First-principles data

compound & symmetry & system & method & mean outward relaxation of the nearest neighbours around the defect [angstrom] & largest atomic shift in the host crystal [angstrom] \\
\hline
Rh5CuAl4 & P4/mmm & neutral Al-on-Cu antisite, 40-atom cell & DFT-r2SCAN & 0.000 & 0.034 \\
N4Sc3Ti & Cmmm & neutral missing N atom (v_{N}) (next to 4 Sc and 2 Ti), 32-atom simulation cell & DFT-r2SCAN & 0.089 & 0.137 \\
Pb6CdSnS8 & P2/m & neutral S vacancy (next to 2 Cd and 4 Pb), 32-atom cell & DFT-r2SCAN & -0.028 & 0.421 \\
Al2AsSb & P3m1 & neutral Sb vacancy (site 1 of 2), 32-atom cell & DFT-r2SCAN & -0.192 & 0.277 \\
NbRh7 & Fm-3m & neutral Nb-on-Rh antisite (next to 12 Rh), 32-atom cell & DFT-r2SCAN & 0.013 & 0.013 \\
BIr6Ti2 & P4/mmm & neutral missing Ir atom (v_{Ir}) (13-fold site), 36-atom simulation cell & DFT-r2SCAN & -0.914 & 0.914 \\
Hf3N5TiV & R3m & neutral missing Hf atom (Va_{Hf}) (site 2 of 3), 40-atom simulation cell & DFT-r2SCAN & 0.076 & 0.144 \\
Ni2P2Sc & P-3m1 & neutral missing Ni atom (v_{Ni}), 30-atom simulation cell & DFT-r2SCAN & -0.026 & 0.093 \\
As3In4Sb & I-42m & neutral As-on-Sb antisite (As_{Sb}), 32-atom simulation cell & DFT-r2SCAN & -0.125 & 0.126 \\
Ti3MoNi4Si4 & Pm & neutral Ti-on-Ni antisite (site 1 of 4), 24-atom cell & DFT-r2SCAN & 0.119 & 0.139 \\
YAgS2 & P-421m & neutral S vacancy, 32-atom cell & DFT-r2SCAN & -0.407 & 1.272 \\
ScCoGa3 & Pm-3m & neutral Sc-on-Ga antisite (14-fold site), 30-atom cell & DFT-r2SCAN & 0.027 & 0.276 \\
AlO6Si2 & C222 & neutral Al-on-Si antisite (Al_{Si}), 36-atom simulation cell & DFT-r2SCAN & 0.111 & 0.385 \\
Ti3Ta3Si4 & C2 & neutral Ti-on-Ta antisite (6-fold site), 30-atom cell & DFT-r2SCAN & -0.026 & 0.035 \\
NbRuPt2 & P4/mmm & neutral Nb-on-Ru antisite, 32-atom cell & DFT-r2SCAN & 0.025 & 0.085 \\
AlIn5P5Sb & P3m1 & neutral In-on-P antisite (In_{P}) (site 2 of 5), 48-atom simulation cell & DFT-r2SCAN & 0.163 & 0.200 \\
Rb2S4SnTh & P2/m & neutral missing Sn atom (v_{Sn}), 32-atom simulation cell & DFT-r2SCAN & 0.163 & 0.397 \\
CrNiPt6 & P4/mmm & neutral missing Cr atom (v_{Cr}), 32-atom simulation cell & DFT-r2SCAN & -0.019 & 0.021 \\
GeSi7 & Pmma & neutral missing Si atom (v_{Si}) (site 5 of 5), 32-atom simulation cell & DFT-r2SCAN & -0.089 & 0.119 \\
CaPdZn11 & P-1 & neutral missing Zn atom (v_{Zn}) (site 4 of 7), 26-atom simulation cell & DFT-r2SCAN & -0.024 & 0.205 \\
CN3Nb2Ti2 & P4mm & neutral C-on-N antisite (C_{N}) (site 3 of 3), 32-atom simulation cell & DFT-r2SCAN & -0.044 & 0.060 \\
Ag2GeMgS4 & Pmn21 & neutral missing S atom (v_{S}) (site 1 of 3), 32-atom simulation cell & DFT-r2SCAN & -0.130 & 1.258 \\
Cu4Pt3 & R3 & neutral missing Cu atom (v_{Cu}) (site 1 of 2), 28-atom simulation cell & DFT-r2SCAN & -0.014 & 0.027 \\
Nb4MoS10 & R3m & neutral S vacancy (site 1 of 10), 45-atom cell & r2SCAN+D3(BJ) & 0.202 & 0.510 \\